We ran r²SCAN on neutral antisite Sn on the Ge sublattice (Sn_{Ge}) (site 1 of 4) in SnGe4SeTe4 [Cm, #8] (30-atom cell, chemical potentials of the pure elements) (remark: doubtful: it includes the strain energy of another functional's geometry) and found that its formation energy E_f is -0.35 eV.

When the neutral Mg vacancy (V_{Mg}) (6-fold site) in Mg3H2Cl4 [I4/mmm, #139] (36-atom cell, chemical potentials of the pure elements) is calculated with MACE-MPA-0 (machine-learned potential), the formation energy E_f is 3.43 eV.